Computed values

Formula & System & Method & Remark & Quadrupole coupling C_Q of ¹⁷O [MHz] \\
\hline
low-density a-InGaZnO$_4$ (ρ = 5.24 g/cm³) & O atom (bonded to 2 In and 2 Zn; 3.68 Å from the defect) at an O vacancy (charge 0; the missing O was bonded to 1 In, 1 Ga and 1 Zn; nearest metals In at 1.4 Å, Ga at 1.4 Å, Zn at 2.6 Å, Zn at 3.4 Å and Zn at 3.5 Å) & HSE06 on r2SCAN geometries & such values missed their lab check; a learned potential made the glass & 2.01 \\